DFT results

r2SCAN gives an O atom (bonded to 1 In, 1 Ga and 1 Zn; to 2 In, 1 Ga and 1 Zn without the defect; 3.58 Å from the defect) at an O vacancy holding two H (charge +2; as one H on metal and a hydroxyl; the missing O was bonded to 2 Ga and 1 Zn; nearest metals Ga at 1.8 Å, Zn at 1.9 Å, Ga at 2.4 Å, In at 2.8 Å and Zn at 3.6 Å) in amorphous InGaZnO₄ generated with a cooling rate of 270 K/ps (remark: not checked against measurements; a learned potential made the glass; includes a lasting rearrangement of the glass; without the cell's charged background, about 0.2 eV higher per unit of positive charge; with the core hole its sign may differ) an initial-state chemical shift of the O 1s binding energy from its mean in the defect-free film of -0.40 eV and a change in the atom's initial-state O 1s binding energy on introducing the defect of -0.27 eV.